Calculated properties

1. SiI2N(C(CH3)(NCH(CH3)2))(CH(CH3)2)* → iPr-amd* + SiI2* on the Si-terminated NiSi2(111) surface, iPr-amd: N,N'-diisopropylacetamidinate: RPBE//rev-vdW-DF2 (remark: a reactant or product has no intact minimum; further bonds break past the saddle) forward activation barrier from the adsorbed reactant 0.75 eV
2. cyclo[CH(O)CHCHCHCHCH]* + O* → cyclo[CCHCH(O)CHCHCH]* + OH* on Mo(321): r²SCAN+rVV10//rev-vdW-DF2 (remark: not checked against measurements) ΔE of reaction with adsorbates at infinite separation 0.73 eV
3. silicon nitride wet-etch step in which H2O cleaves the Si-N bond of the model cluster Si(NH2)3-NHSi(OH)3 in aqueous solution, pure water, 3 explicit water molecules added, via the associative pathway: ωB97M-V/C-PCM//B3LYP-D4 (remark: this method missed its lab check) ΔGRC relative to isolated reactants (T = 25 °C) 4.8 kJ/mol, activation free energy ΔG‡ from the isolated reactants to TS1 at 25 °C (H transfer with formation of the Si-O bond) 51.3 kJ/mol, relative Gibbs energy of intermediate 1 (adduct, 25 °C, separated reactants = 0) -2.8 kJ/mol, free energy of the hydrogen-transfer transition state TS2 with respect to the isolated reactants at 25 °C 45.2 kJ/mol, relative free energy at 25 °C of the adduct formed as the second intermediate, with the sum of the isolated reactants set to zero 3.1 kJ/mol, relative free energy ΔG of the adduct INT3 at 25 °C with the separated reactants as reference 33.3 kJ/mol
4. a-SiO2 slab with 4.1 surface OH per nm², reaction MoF6 → MoF5* + F* at a full inhibitor layer of trimethoxy(propyl)silane (bound by Si(nPr)(OMe)3 + H* → SiC5H13O2* + CH4O; 2.8 per nm²), 1.45 nm² surface unit cell: HSE06-D3(BJ)//r²SCAN+rVV10 (remark: not checked against measurements; includes a rearrangement of the surface; one patch of a glass that a learned potential made; the slab has a lower form) reaction energy before product desorption, relative to the separated reactants 0.01 eV
5. one H2O molecule on free-standing graphene with a divacancy whose 4 rim atoms are replaced by O: r²SCAN+rVV10 zero-point vibrational energy (ZPVE) correction at the penetration transition state, referenced to the free gas 0.148 eV
6. Mg5Tl2 (space group Ibam), structure optimized with r2SCAN, axes chosen so that b > a > c: r²SCAN ⟨vF⟩ 8.83 ×10⁵ m/s
7. gas-phase reaction Al(N(CH3)2)2(Me-amd) → AlH(N(CH3)2)(Me-amd) + CH3NCH2, Me-amd: N,N'-dimethylacetamidinate: rev-vdW-DF2//PBE0-D3(BJ) (remark: the same calculation in ωB97M-V missed its lab check on main-group barriers) single-step activation enthalpy at 298 K 186.2 kJ/mol
8. gas-phase dissociative electron attachment e⁻ + ZnMe(SiH3) → ZnMe⁻ + SiH3: ωB97M-V//ωB97X-D3(BJ) (remark: not checked against measurements) minimum energy thermochemically required for the reaction at 0 K 2.22 eV